HSE06@PBE run on monoclinic AlTaO4(100) slab [C2/m], 5.8 Å film finished: calculated electronic band gap = 6.32 eV
AM05 run on Ca, (110)-oriented slab, about 14 Å thick finished: vacuum work function = 2.74 eV
PBE+D3(BJ) run on monoclinic Si5C3(010) slab [Cm], 8.0 Å film (remark: doubtful: the cells may differ in a second way, such as a distortion that only some of them made, so their differences needn't come from the stated change) finished: vacuum work function = 4.55 eV
GGA-PBEsol run on monoclinic InGaPAs(010) slab [Pm], 14.2 Å film finished: ionization potential (IP) = 5.03 eV
PET-OMat-S (machine-learned potential) run on monoclinic NaY2ScS4 [C2/m] finished: lowest zone-center optical phonon frequency (negative if imaginary) = 114.9 cm-1
HSE run on AgI [I-4m2], neutral Li interstitial, under +3% of biaxial strain in the (001) plane, 32-atom cell finished: calculated max. energy gap near E_F = 1.777 eV, calculated HOMO-LUMO gap = 0.000 eV; vs lab value: undoped AgI (wurtzite, P63mc): band gap 2.8 eV (300 K)
r²SCAN run on cubic ordered K0.25Na0.75I [Pm-3m], Se atom occupying an I lattice site (SeI) (next to 6 Na), 1 in 16 finished: lattice parameter along the a axis = 6.625 Å, average nearest-neighbor distance at the 6-coordinate dopant site = 3.193 Å, ΔV_atom/V_atom = -0.748 %
GGA-PBEsol run on trigonal Au3Sb4Sn2 [P-3m1], Ga atom occupying a Sb lattice site (GaSb) (site 2 of 2), 25% Ga finished: lattice parameter along the a axis = 4.677 Å, lattice parameter c = 11.57 Å, average nearest-neighbor distance at the 4-coordinate dopant site = 2.807 Å, ΔV_atom/V_atom = -4.312 %
SCAN run on orthorhombic Ga2AlAsSb2 [Imm2], neutral Sb antisite on the As site (SbAs), 30-atom cell, from the pure elements (remark: doubtful: it includes the strain energy of another functional's geometry) finished: ΔE_f = 0.27 eV
vdW-DF-C09 run on orthorhombic TaWSi4 [Cmmm] (remark: doubtful: it includes the strain energy of another functional's geometry) finished: ΔE_f = -0.43 eV atom⁻¹
GGA-PBEsol run on orthorhombic LaScO3 [Pnma], (001) surface, 11.3 Å film finished: CBM depth below vacuum = 1.94 eV
r²SCAN run on rhombohedral Mg5Au(10-10) slab [R32], 4.6 Å film finished: vacuum work function = 3.58 eV
GGA-PBE run on rhombohedral InAlO3(11-20) slab [R3c], 5.2 Å film finished: ionization potential (IP) = 6.35 eV
SevenNet-l3i5 (machine-learned potential) run on rhombohedral NaLiTa2O6 [R3] finished: elastic tensor component C44 = 58.29 GPa, ν (Hill average) = 0.241, longitudinal sound velocity v_l (polycrystalline) = 5.250 km s⁻¹, transverse elastic wave velocity in the polycrystal = 3.068 km s⁻¹, Debye characteristic temperature from elastic data = 446.2 K
GGA-PBE run on trigonal Si3GeSn2 [P3m1] finished: volume per atom = 25.9 Å³ per atom
GGA-PBE run on AuAgSn2 [P-3m1], (10-10) surface, 11.2 Å film finished: electronic density of states near the Fermi level (within about 0.2 eV) = 0.493 states/eV per atom